Calculated properties

[PBEsol on HSE06 geometries] bixbyite Y2O3, aluminum substitutional on yttrium neighboring an interstitial hydrogen atom, charge +2, spin 1/2, on the Y site with 6 O at a mean 2.28 Å, about C1 symmetry, nucleus: Y with 6 O at 2.19 to 2.41 Å, 2.32 Å from the atom with the most spin (remark: the isotropic part lacks core polarization): isotropic ⁸⁹Y hyperfine coupling a = 4.07 MHz, axial ⁸⁹Y hyperfine coupling b (A∥ = a + 2b) = 0.14 MHz